First-principles data

[rev-vdW-DF2] dissociation of adsorbed CH3N(CH)CH2CH2N(CH3)CH3 into adsorbed CH3N(CH3)CH2CH2NCH3 and CH on the Al-terminated Ni2Al3(10-11) surface (remark: not checked against measurements): reaction energy (each species adsorbed separately) = -1.69 eV
[rev-vdW-DF2] the reaction Al(acac)Cl* → AlCl* + acac* on Al/Ru-terminated RuAl(110), acac: acetylacetonate (remark: this method puts whole depositions too far uphill): reaction energy (each species adsorbed separately) = 0.62 eV
[optB88-vdW//rev-vdW-DF2] decomposition of SiCl3OH* into SiCl2OH* and Cl* over the Mo/Si-terminated (110) facet of MoSi2 in its tetragonal phase (remark: not checked against measurements): reaction energy (each species adsorbed separately) = -0.41 eV
[r2SCAN+rVV10//rev-vdW-DF2] the reaction N2H4* → NH2NH* + H* on Ru(10-15) precovered with 1.2 dmbd per nm², 1.69 nm² cell, dmbd: 2,3-dimethylbutadiene (remark: not checked against measurements): reaction energy (each species adsorbed separately) = -0.61 eV
[r2SCAN+rVV10//rev-vdW-DF2] bond scission in adsorbed CH2CN yielding CHCN* + H* on the Ni/Si termination of NiSi(010) (Miller indices for b < a < c) (remark: not checked against measurements): reaction energy (each species adsorbed separately) = 0.25 eV
[r2SCAN+rVV10] Si4O5N2 glass, reaction Si-N + HBr → Si-Br + H-N of one molecule with one Si-N bond, for one 1.62 Å Si–N bond chosen for its low-energy transition state, attacked Si coordinated by 4 N, leaving N by 2 Si, Si–N–Si angle 142° (remark: this method missed its lab check on reaction energies; a learned potential made the glass; the attacked bond doesn't fully break): reaction energy (from the free gas and the empty glass, negative if favourable) = -0.72 eV
[r2SCAN+rVV10//rev-vdW-DF2] forward step dmap* + H2O2* → Hdmap* + OOH* on copper(111), Hdmap: 1-dimethylamino-2-propanol, dmap: 1-dimethylamino-2-propoxide (remark: not checked against measurements): reaction energy (each species adsorbed separately) = 0.27 eV
[r2SCAN+rVV10//rev-vdW-DF2] C2H4* dissociation to 2 CH2* on the Co/Si termination of CoSi2(110) (remark: not checked against measurements): reaction energy (each species adsorbed separately) = -0.33 eV
[RPBE//rev-vdW-DF2] elementary step SiHCl3* → SiHCl2* + Cl* on NiSi2(111) (Si termination) with CH2CHCH2 pre-adsorbed at 5.2 per nm², lateral cell area: 1.15 nm² (remark: not checked against measurements; the surface itself rearranges; the layer has a lower arrangement that the search missed; the search may have missed a lower arrangement of the layer): reaction energy (each species adsorbed separately) = 1.52 eV
[HSE06-D3(BJ)//r2SCAN+rVV10] chlorinated m-HfO2(-111) with 9.2 Cl/nm², ligand transfer Cl* + Hhfac → hfac* + HCl, which hands hfac to a top Hf atom (originally bonded to 4 O and 3 Cl), A = 1.31 nm² per surface cell (remark: not checked against measurements; a far lower form of the product probably exists; includes the strain of a crowded layer): reaction energy (from the separated reactants to the separated products) = 0.44 eV, reaction energy (from the separated reactants to the adsorbed products, before desorption) = 0.21 eV, desorption energy of the gaseous product = 0.23 eV
[PBE0-D3(BJ) on r2SCAN+rVV10 geometries] a-Si:H (10% H, H12Si108 cell), reaction Si-H + HCl → Si-Cl + H2 of one molecule with one Si-H bond, averaged over 3 representative bonds (remark: the same calculation in r2SCAN+rVV10 missed its lab check on reaction energies; a learned potential made the glass; some cells of the glass have a lower form): reaction energy (from the free gas and the empty glass, with the by-product removed to the gas, negative if favourable) = -0.35 eV
[HSE06-D3(BJ)//r2SCAN+rVV10 with a ωB97M-V cluster correction] H-covered Si(110) with one adatom bound to each topmost Si, etch step (*Si)SiH3 + *Si-H → *Si-*Si + SiH4(g) (SiH4 leaving, with a neighbour's H; once the site has reacted with 2 H2), 1.25 nm² slab model (remark: not checked against measurements; may include the relief of strain in an etched pit): reaction energy (to the adsorbed products, before desorption) = 0.10 eV
[HSE06-D3(BJ)//r2SCAN+rVV10 with a CCSD(T) cluster correction] H-covered Ge(111) with one adatom bound to each topmost Ge, etch step (*Ge)GeH(OH)2 → *GeH + Ge(OH)2(g) (Ge(OH)2 leaving), 1.25 nm² slab model (remark: r2SCAN+rVV10 missed its lab check on desorption): reaction energy (to the separated products) = 0.91 eV, desorption energy of the gaseous product = 0.24 eV
[rev-vdW-DF2//r2SCAN+rVV10] H-precovered InN(0001), reaction site excepted, reaction Cl* + H* → HCl(g) (recombinative desorption) at two neighbouring top atoms (In-Cl and In-H), 3/4 ML H, 1.30 nm² supercell (remark: not checked against measurements): reaction energy (to the separated products) = 1.67 eV
[RPBE//rev-vdW-DF2] reaction Al(C2H5)3* + ZrCpCl3* → Al(C2H5)3Cl* + ZrCpCl2* on Al-terminated D023-ZrAl3(110) (remark: this method puts whole depositions too far uphill): reaction energy (each species adsorbed separately) = -0.58 eV
[RPBE//rev-vdW-DF2] surface reaction CH3CH2I* → CH2CH2I* + H* over Rh(111) in the presence of 1.9 adsorbed acac groups per nm², 1.57 nm² cell, acac: acetylacetonate (remark: not checked against measurements; an adsorbed state may be short-lived): reaction energy (each species adsorbed separately) = 0.57 eV
[r2SCAN on r2SCAN+rVV10 geometries] amorphous As2Se3, reaction Se-Se + H2O → Se-OH + H-Se of one molecule with one Se-Se bond, mean over 3 typical bonds (remark: the same calculation in r2SCAN+rVV10 missed its lab check on reaction energies; a learned potential made the glass; many such bonds gave no path): reaction energy (from the free gas and the empty glass, negative if favourable) = 1.31 eV
[r2SCAN+rVV10] Zr2Al2O7 glass, reaction Al-O + HCl → Al-Cl + H-O of one molecule with one Al-O bond, lowest obtained in a survey of bonds of the same type (remark: this method missed its lab check on reaction energies; a learned potential made the glass; the search is unsure in glasses with a metal; the attacked bond doesn't fully break): reaction energy (from the free gas and the empty glass, negative if favourable) = -0.12 eV
[RPBE//rev-vdW-DF2] H-H bond scission in adsorbed H2 to give 2 H* on Ir(111) precovered by 7.8 Cl nm⁻², lateral cell area: 1.03 nm² (remark: not checked against measurements; the search may have missed a lower arrangement of the layer): reaction energy (each species adsorbed separately) = -0.11 eV
[r2SCAN+rVV10] ZnSnO3 glass, reaction Zn-O + HCl → Zn-Cl + H-O of one molecule with one Zn-O bond, averaged over 2 representative bonds (remark: this method missed its lab check on reaction energies; a learned potential made the glass; the search is unsure in glasses with a metal; many such bonds gave no path; at some sites the attacked bond doesn't fully break; at some sites the energy may include a settling of the glass): reaction energy (from the free gas and the empty glass, negative if favourable) = 0.54 eV
[RPBE//rev-vdW-DF2] CH2NH(ads) → CHNH(ads) + H(ads) on Al/Cu-terminated θ-CuAl2(101) (remark: not checked against measurements): reaction energy (each species adsorbed separately) = 0.40 eV
[optB88-vdW//rev-vdW-DF2] elementary step SiBr4* + * → SiBr3* + Br* on Mo5Si3(110) with Si termination (remark: not checked against measurements): reaction energy (each species adsorbed separately) = -1.85 eV
[RPBE//r2SCAN+rVV10] amorphous Al2O3 with a surface OH concentration of 7.2 × 10¹⁴ cm⁻², etch step *Al + *OH + HF(g) → *Al-F + H2O(g) (HF turning OH into H2O), A = 1.11 nm² per surface cell (remark: not checked against measurements; one patch of a glass that a learned potential made; the surface is metastable, as it has a lower form): reaction energy (from the separated reactants to the separated products, at the best site found) = -0.76 eV
[r2SCAN+rVV10] β-phase Si3N4 (0001) surface functionalized with chlorine at 6.0 atoms/nm² and NH at 6.0 groups/nm², etch step (*N)2SiCl2 + HCl(g) → (*N)SiCl3 + *NH (HCl breaking the Si-N back bond; once the site has reacted with 1 HCl; the site also has a dative bond to *NH2), 1.50 nm² slab model (remark: not checked against measurements; other bonds change too): reaction energy (from the separated reactants to the product, at the best site found) = -1.41 eV